Computed values

At the PET-MAD, in a cluster expansion on structures that the potential relaxed and DFT didn't level, Li2PdPtH2 (space group Pmmm) (pair: Pd Pt) (remark: not scaled to DFT) shows an antisite fraction at 1000 K (MLIP cluster expansion scaled to DFT) of 50 % and an ordering energy from an MLIP-based cluster expansion, scaled to DFT of 1 meV/atom.

According to PET-MAD scaled to r²SCAN, in a cluster expansion on structures that the potential relaxed and DFT didn't, Sc2TcAg2 (space group I4/mmm, #139) (pair: Ag Tc) has an antisite fraction at 1000 K (MLIP cluster expansion scaled to DFT) of 0.0 % and an ordering energy from an MLIP-based cluster expansion, scaled to DFT of 152 meV/atom.